{"formula": "orthorhombic Cd3I4Br2", "sg": "No. 59", "xc": "HSE06", "calculated Eg^dir [eV]": 3.28}
{"formula": "Pd2Cu2Cd3Sn", "sg": "R-3m", "xc": "r2SCAN+rVV10", "formation enthalpy [eV atom⁻¹]": -0.23}